Calculated properties

| crystal | system | method | remark | a_iso(⁷³Ge) [MHz] | anisotropic ⁷³Ge hyperfine coupling constant b (A∥ = a + 2b) [MHz] |
|---|---|---|---|---|---|
| zinc-blende Si0.5Ge0.5 | Fe interstitial (Fe(i)), an ordered alloy, charge +1, spin 3/2, about C3v symmetry, nucleus: Ge with 4 Si at 2.40 to 2.44 Å and 1 Fe at 2.84 Å, 2.84 Å from the atom with the most spin, mean of 3 alike | DD-PBE0 on HSE06 geometries | the isotropic part lacks core polarization | -3.10 | 0.26 |